Calculated properties

* Ca₃Al₂Si₂(010) slab in Immm, 11.1 Å film: r2SCAN+rVV10 calculated band gap 0.0 eV
* elpasolite Cs₂NaUCl₆: HISS calculated band gap 3.8 eV
* Ag₄Al(100) slab in I4/m, 9.5 Å film: r2SCAN+D4 calculated band gap 0.0 eV
* Cs2SiF6 in Fm-3m: LDA calculated band gap 7.5 eV